Task: estimate the MS0 result for the (11-20) CaCu2Si surface (space group No. 166) (4.1 Å thick film) (remark: doubtful: it includes the strain energy of another functional's geometry).
Answer: surface energy σ 1.12 J/m^2

Task: estimate the DFT (PBEsol) result for an antimony dopant on a cadmium site (Sb_Cd) (site 1 of 2) in Cd2Zn2S3Se (space group No. 160) (1/8 substitution) (remark: doubtful: the moment doesn't fit the electron count, so bands are partly filled on this k-mesh).
Answer: computed widest DOS gap near the Fermi level E_F 0.886 eV and computed energy gap between occupied and unoccupied states 0.000 eV

Q: What does DFT (LDA) give for a (110)-oriented slab of CoPt2Cu (roughly 8 angstroms thick)?
A: The net spin moment is 0.66 Bohr magnetons per atom.

Task: estimate the r2SCAN+rVV10 result for Hf3CoGe2 (space group No. 62) (remark: doubtful: it includes the strain energy of another functional's geometry).
Answer: formation enthalpy -0.66 eV/atom

Q: What does PET-MAD-S 1.6+D3(BJ) (machine-learned potential) give for Cd2ZnS2Te (space group Imm2)?
A: The formation enthalpy is -0.75 eV/atom.

Q: What does DFT (PBEsol) give for a neutral missing aluminum atom (V_Al) (site 3 of 4) in GaAl4N5 (space group No. 8) (relative to the pure elements, supercell of 50 atoms)?
A: The formation enthalpy is 9.45 eV.

Q: What does PBEsol+DMFT give for a neutral interstitial lithium atom (Li_i) in V5O12 (space group No. 1) (periodic cell with 34 atoms)?
A: The maximum long-time d-shell magnetic moment in the paramagnetic phase is 0.972 μ_B and the largest instantaneous d-electron local moment is 1.641 μ_B.

Task: estimate the DFT (PBEsol) result for the (010) surface of Ge2STe (space group P21/m) (8.0 Å film).
Answer: computed band gap E_g 0.35 eV

Task: estimate the DFT (r2SCAN) result for a (010)-oriented slab of RuPdO4 (thickness ≈ 10 Å, indexed as {110} in the underlying tetragonal cell, C substituted for the outermost O).
Answer: DOS within ~0.2 eV of E_F 0.494 states/eV per atom

Q: What does DFT (r2SCAN) give for the (100) surface of Rh2AgGa2 (space group P4/mbm) (14.2 Å film)?
A: The DOS within ~0.2 eV of E_F is 0.400 states/eV per atom.

Q: What does DFT (LDA) give for a (10-10)-oriented slab of BaGa5 (t ≈ 8 Å, outermost Ga atoms replaced with Au) (remark: doubtful)?
A: The DOS within ~0.2 eV of E_F is 0.437 states/eV per atom.

Q: What does DFT (r2SCAN) give for the neutral oxygen self-interstitial (O_i) in VTiTaO6 (space group No. 102) (periodic cell with 36 atoms)?
A: The maximum change in position of a host atom is 0.459 angstrom.

Task: estimate the r2SCAN+rVV10 result for a zinc dopant on a platinum site (Zn_Pt) (7-fold site) in Nb4Pt5Sn5 (space group No. 1) (1/10 substitution) (remark: doubtful: it includes the strain energy of another functional's geometry).
Answer: energy of substitution 3.30 eV

Task: estimate the r2SCAN+rVV10 result for a neutral missing bromine atom (V_Br) in TlBr (space group No. 63) (periodic cell with 24 atoms).
Answer: cell spin magnetic moment 0.996 μ_B and highest spin moment of any atom 0.090 μ_B

Q: What does WC give for the (001) CdHgTe2 surface (space group No. 62) (18.0 Å thick film) (remark: doubtful: it includes the strain energy of another functional's geometry)?
A: The surface energy σ is 0.03 J/m^2.

Task: estimate the DFT (r2SCAN) result for HfMn3Pt12 (space group No. 123).
Answer: length of lattice vector a 3.940 angstrom and cell parameter along the c axis 15.71 angstrom